Simulation summary

Calculations on SmPtSn (P-62m) with r2SCAN meta-GGA yield a bulk resistivity times mean free path along the axis where the product is largest of 51.9 ×10⁻¹⁶ Ω m².
With r2SCAN meta-GGA, we obtain for tetragonal FeNiPt2 (P4/mmm) a bulk resistivity times mean free path along the axis where the product is largest of 9.94 ×10⁻¹⁶ Ω m² and a charge-current spin polarization Pj of 54 %.
Calculations on hexagonal Sc10Sn3Sb3 (P-62m) with r2SCAN meta-GGA yield a bulk resistivity times mean free path along the axis where the product is largest of 29.3 ×10⁻¹⁶ Ω m².
Calculations on monoclinic RhBiP (P21/c) with r2SCAN meta-GGA yield a bulk resistivity times mean free path along the axis where the product is largest of 414 ×10⁻¹⁶ Ω m².